formula	system	theory	remark	log₁₀(D₀ / cm² s⁻¹) for charge state +1, 100–400 °C
hydrogen interstitial (H_i) in amorphous Ga-Zn oxide with Ga:Zn = 2:1	168-atom sample no. 1	r2SCAN + transition-state theory	a learned potential made the glass; the activation energy is too high, to judge by measurements	-1.6
amorphous indium gallium zinc oxide (In:Ga:Zn = 3:1:1 in atomic ratio) with interstitial hydrogen	168-atom sample no. 6	DD-PBE0 + transition-state theory with r2SCAN prefactors	a learned potential made the glass; the activation energy is too high, to judge by measurements	-2.3
amorphous indium gallium zinc oxide (In:Ga:Zn = 3:2:1 in atomic ratio) with interstitial hydrogen	174-atom sample no. 3	HSE06 + transition-state theory with r2SCAN prefactors	a learned potential made the glass; the activation energy is too high, to judge by measurements	-0.2
amorphous indium gallium zinc oxide (In:Ga:Zn = 2:1:2 in atomic ratio) with interstitial hydrogen	161-atom sample no. 2	r2SCAN + transition-state theory	a learned potential made the glass; the activation energy is too high, to judge by measurements	-0.8
hydrogen interstitial (H_i) in amorphous In-Zn oxide with In:Zn = 2:1	168-atom sample no. 5	r2SCAN + transition-state theory	a learned potential made the glass; the activation energy is too high, to judge by measurements	-1.1
hydrogen interstitial (H_i) in amorphous In-Zn oxide with In:Zn = 1:5	150-atom sample no. 2	r2SCAN + transition-state theory	a learned potential made the glass; the activation energy is too high, to judge by measurements	-1.2
interstitial H in amorphous InGaZnO4 (cooled at 270 K/ps)	168-atom sample no. 7	HSE06 + transition-state theory with r2SCAN prefactors	a learned potential made the glass; the activation energy is too high, to judge by measurements	-1.0